| Crystal | Symmetry | Case | Method | Remark | Result |
|---|---|---|---|---|---|
| Si2ON2 | Cmc21 | interstitial Au | r²SCAN with HSE06 band edges | a lower state may be missing; the carriers may be the host's own; a further charge may be stable | minimum stable charge q_min -1 e |
| dissociative ionization of gaseous CoOBr into CoO + Br⁺ + 2 e⁻ by electron impact | - | - | r²SCAN-D4//ωB97X-D3(BJ) | not checked against measurements | thermodynamic threshold energy at 0 K 15.51 eV |
| polar orthorhombic (Pca21) ZrO2 with Y on 3.12% of the cation sites and F on 1.56% of the anion sites | - | stress-free, one quasi-random Zr31YO63F cell, uniform polarization reversal through the tetragonal structure | PBEsol | not checked against measurements | polarisation switching barrier 40.7 meV per formula unit; total energy change on polarization reversal with the dopant configuration frozen 2.9 meV per formula unit; spontaneous polarisation along c, taken as half the switched charge 52.4 μC/cm² |
| bare C54-TiSi2(001) | - | reaction MoO2Cl2 → MoOCl2* + O* at a full inhibitor layer of 3-hexyne (bound by hexyne → C6H9* + H*; 2.6 per nm²), 1.57 nm² cell | r²SCAN+rVV10 | not checked against measurements; the slab has a lower form | reaction energy to the adsorbed products, relative to the separated reactants -2.42 eV |